Calculated properties

formula  space group  system  measured  theory  remark  result
La4Pt4SbP3  Imm2  -  -  r²SCAN+SOC  -  electronic DOS in a window of about ±0.4 eV centered on the Fermi energy 0.378 states/eV per atom
Al$_6$P$_2$AsSb$_3$  P3m1  -3% biaxial strain in the (11-20) plane  -  HSE  -  computed E$_g$ (direct) 0.564 eV; strain energy E$_s$ 20.11 meV atom⁻¹; half-trace of the in-plane stress tensor (compression negative) -4.257 GPa
Ta2O5  Cmmm  +2.4% shear strain between [100] and [010]  Ta2O5 (phase not stated): band gap 4.0 eV (n-type)  HISS+SOC  -  computed band-gap energy 4.39 eV
BiCaS$_2$Br  C2/m  +3% biaxial strain in the (010) plane, other dimensions held  -  GGA-PBEsol  -  ε$_s$ 20.6
VRh2Ni  P4/mmm  -  -  r²SCAN  -  mean atomic volume 12.6 Å^3/atom
ZrHf$_3$C$_2$N$_2$  P4mm  -  -  BEEF-vdW  -  mean atomic volume 12.3 Å^3/atom
Li$_9$NTe$_3$  Pm$\bar{3}$m  -  -  HSE  -  computed E$_g$ (direct) 2.690 eV
CdCuAgSiSe$_4$  I$\bar{4}$  -  -  vdW-DF3-opt1  -  computed E$_g$ (direct) 0.185 eV
AlSCl  P2$_1$/m  -  -  DD-RSH-CAM  -  computed E$_g$ (direct) 6.775 eV
InBr2I  P63/mmc  on the lattice of GaBr2I  -  r²SCAN  doubtful  computed band-gap energy 0.70 eV
RbLiZnS2  C2/c  +3% biaxial strain in the (100) plane  -  GGA-PBEsol  -  mean atomic volume 22.4 Å^3/atom
GaLiSTe  I2$_1$2$_1$2$_1$  -  -  r²SCAN  -  computed band-gap energy 2.60 eV
HgSbO$_2$I  P2$_1$/m  -  -  r²SCAN+D3(BJ)  -  mean atomic volume 23.2 Å^3/atom
Ni$_2$HfMg  Fm$\bar{3}$m  -  -  r²SCAN  -  density 9.078 g cm⁻³; ⟨d$_{NN}$⟩ 2.669 Å; lattice parameter along the a axis 6.165 Å; average of the 8 shortest interatomic distances from the Ni site 2.669 Å
Sb$_4$O$_2$S$_2$TeSe  Cm  -  -  r²SCAN+D3(BJ)  -  conduction-band effective mass 0.28 m₀
ErCoAg  Imma  -  -  HSE12  -  magnetization M 1.65 μB/atom